Calculated properties

According to r2SCAN meta-GGA, the (101) surface plane of orthorhombic SrTiO3 (strontium titanium oxide) [Imma] (Sr2O2 termination above O, from the bulk band edges) has an electron affinity χ of 1.46 eV. Experimentally, SrTiO3 (Pm-3m) has an electron affinity of 3.9 eV.

According to HSE06 hybrid DFT, the (110) surface plane of monoclinic CuGaTeS [Cc] (Te termination above Ga, from the bulk band edges) has an electron affinity χ of 3.74 eV.

At the HSE06 hybrid DFT level, the (100) surface plane of triclinic Ba5Ti2N6 (barium titanium nitride) [P-1] (Ba termination above Ba, from the bulk band edges) shows an electron affinity χ of -0.35 eV.

According to r2SCAN meta-GGA, the (10-11) surface of KYO2 [R-3m] (ending in half a plane of K over O, from the bulk band edges) has an electron affinity χ of -0.71 eV.